Computed values

## SbOF3 (Immm)
r2SCAN+rVV10 results
heat of formation: -2.1 eV atom⁻¹

## LaRhO3 (Pnma), interstitial Rh, in the growth that favours it most
r2SCAN with HSE06 band edges results
E_form at the VBM (q = +1): 4.33 eV
E_form at the VBM (q = 0): 5.56 eV
E_form at the VBM (q = -1): 7.96 eV